- Mo2W7 (P-3m1): DFT (PBEsol) density of states N(E) averaged over approximately EF ± 0.2 eV 0.497 states/eV per atom, Voigt–Reuss–Hill shear modulus 155.4 GPa, Young's modulus E in the Hill approximation 400.3 GPa, elastic stiffness c11 516.8 GPa, elastic stiffness c12 208.0 GPa, elastic stiffness c13 214.1 GPa
- AuBiOTe (Cmme), at 3 GPa: MS2 density of states N(E) averaged over approximately EF ± 0.2 eV 0.021 states/eV per atom
- cubic Pt3Mg (Pm-3m): AM05 (remark: doubtful) density of states N(E) averaged over approximately EF ± 0.2 eV 0.911 states/eV per atom, average band velocity magnitude at EF 4.121 10⁵ m/s
- monoclinic Zr4Mo (C2/m): vdW-DF-C09 density of states N(E) averaged over approximately EF ± 0.2 eV 1.146 states/eV per atom
- tetragonal NbNi4 (I4/m): LDA (VWN) density of states N(E) averaged over approximately EF ± 0.2 eV 1.160 states/eV per atom
- NiAu4Li (P4/mmm): DFT (PBEsol) density of states N(E) averaged over approximately EF ± 0.2 eV 0.477 states/eV per atom
- monoclinic Sr2ZnIn3 (Cm): hybrid DFT (HSE06) density of states N(E) averaged over approximately EF ± 0.2 eV 0.300 states/eV per atom
- rhombohedral Pd3Se2 (R32): rSCAN density of states N(E) averaged over approximately EF ± 0.2 eV 0.366 states/eV per atom
- Ta2TiMoP4 (P3m1): r2SCAN+SOC density of states N(E) averaged over approximately EF ± 0.2 eV 0.321 states/eV per atom
- cubic MgLa3O (Pm-3m): DFT (PBEsol) (remark: doubtful) density of states N(E) averaged over approximately EF ± 0.2 eV 0.683 states/eV per atom
- rhombohedral BaAgZn2 (R3m): hybrid DFT (HSE06) density of states N(E) averaged over approximately EF ± 0.2 eV 0.475 states/eV per atom, average band velocity magnitude at EF 6.800 10⁵ m/s
- trigonal Zr2Ni4ZnAl (P-3m1): hybrid DFT (HSE06) density of states N(E) averaged over approximately EF ± 0.2 eV 0.552 states/eV per atom
- Nb5W2 (R-3m): TM density of states N(E) averaged over approximately EF ± 0.2 eV 1.006 states/eV per atom
- Mo3N (P-6m2): DFT (r2SCAN) density of states N(E) averaged over approximately EF ± 0.2 eV 1.132 states/eV per atom, average band velocity magnitude at EF 2.868 10⁵ m/s
- InCu2Bi (Pm), at 8 GPa: DFT (PBEsol) density of states N(E) averaged over approximately EF ± 0.2 eV 0.333 states/eV per atom, average band velocity magnitude at EF 10.41 10⁵ m/s
- Ti2CuGe (P4/mmm), +1% biaxial strain in the (001) plane: DFT (PBEsol) density of states N(E) averaged over approximately EF ± 0.2 eV 1.002 states/eV per atom, average band velocity magnitude at EF 2.547 10⁵ m/s, elastic strain energy 1.123 meV/atom, mean in-plane stress σ∥ (positive = tensile) 1.123 GPa
- tetragonal BaNi2P2 (I4/mmm), +1.2% biaxial strain in the (001) plane: vdW-DF3-opt1 density of states N(E) averaged over approximately EF ± 0.2 eV 0.718 states/eV per atom, elastic strain energy 1.317 meV/atom, mean in-plane stress σ∥ (positive = tensile) 1.293 GPa
- trigonal TiMo3N4 (P-3m1): LDA (VWN) (remark: doubtful: the average over energy may be far from the value at the Fermi level itself, and can even change the other way) density of states N(E) averaged over approximately EF ± 0.2 eV 0.433 states/eV per atom
- monoclinic NbTaC (P21/m): DFT (PBEsol) density of states N(E) averaged over approximately EF ± 0.2 eV 0.313 states/eV per atom, Voigt–Reuss–Hill shear modulus 125.3 GPa, Young's modulus E in the Hill approximation 322.6 GPa, Drude ħω_p (rms average over x, y and z) 3.084 eV, ρ × λ (directional average) 25.90 10⁻¹⁶ Ω m², Poisson's ratio from the Hill-averaged bulk and shear moduli 0.287
- rhombohedral TaNbCo3Cu (R3m): r2SCAN+SOC density of states N(E) averaged over approximately EF ± 0.2 eV 1.057 states/eV per atom
- hexagonal Ti2CuPdGa2 (P-6m2): DFT (PBEsol) density of states N(E) averaged over approximately EF ± 0.2 eV 0.757 states/eV per atom, Voigt–Reuss–Hill shear modulus 67.33 GPa, Young's modulus E in the Hill approximation 175.4 GPa, elastic stiffness c11 278.0 GPa, elastic stiffness c12 116.0 GPa, elastic stiffness c13 89.07 GPa
- trigonal Y2Pt3PdAl2 (P3m1): DFT (PBEsol) density of states N(E) averaged over approximately EF ± 0.2 eV 0.528 states/eV per atom, Voigt–Reuss–Hill shear modulus 50.80 GPa, Young's modulus E in the Hill approximation 135.5 GPa, elastic stiffness c11 212.1 GPa, elastic stiffness c12 123.5 GPa, elastic stiffness c13 91.80 GPa
- hexagonal dihafnium sulfide (P63/mmc), +1.2% uniaxial strain along [11-20]: optPBE-vdW (remark: doubtful) density of states N(E) averaged over approximately EF ± 0.2 eV 0.473 states/eV per atom
- orthorhombic ZnAg3 (Pmmm), on the lattice of MgAg3: LAK density of states N(E) averaged over approximately EF ± 0.2 eV 0.281 states/eV per atom, average band velocity magnitude at EF 11.74 10⁵ m/s
- Y4FeRuNi2 (I4/mmm): hybrid DFT (HSE06) density of states N(E) averaged over approximately EF ± 0.2 eV 0.285 states/eV per atom
- cubic InGa2 (Fd-3m), on the lattice of MgGa2: PBEsol+SOC density of states N(E) averaged over approximately EF ± 0.2 eV 0.387 states/eV per atom
- Sc6TaVO2 (Fm-3m): r2SCAN+SOC density of states N(E) averaged over approximately EF ± 0.2 eV 0.851 states/eV per atom, largest on-site spin moment 2.568 Bohr magnetons, maximum absolute site-resolved orbital moment m_orb 0.020 Bohr magnetons
- orthorhombic IrNiCu2Al4 (Pmmm): DFT (r2SCAN) density of states N(E) averaged over approximately EF ± 0.2 eV 0.322 states/eV per atom
- rhombohedral IrCuAl4 (R-3m): hybrid DFT (HSE06) density of states N(E) averaged over approximately EF ± 0.2 eV 0.281 states/eV per atom, Voigt–Reuss–Hill shear modulus 44.06 GPa, Young's modulus E in the Hill approximation 116.7 GPa, elastic stiffness c11 170.2 GPa, elastic stiffness c12 59.27 GPa, elastic stiffness c13 89.19 GPa
- tetragonal ScPdCuGe2 (I-4m2): r2SCAN+SOC density of states N(E) averaged over approximately EF ± 0.2 eV 0.337 states/eV per atom
- ThCr2Si2-type SmIr2Si2: LDA+U density of states N(E) averaged over approximately EF ± 0.2 eV 0.554 states/eV per atom, spin polarization near EF 40.37 %, largest on-site spin moment 5.617 Bohr magnetons
- trigonal Pt3Ag2Cu (P-3m1): HSE12s density of states N(E) averaged over approximately EF ± 0.2 eV 0.306 states/eV per atom, Voigt–Reuss–Hill shear modulus 62.62 GPa, Young's modulus E in the Hill approximation 168.2 GPa, elastic stiffness c11 319.5 GPa, elastic stiffness c12 124.2 GPa, elastic stiffness c13 114.5 GPa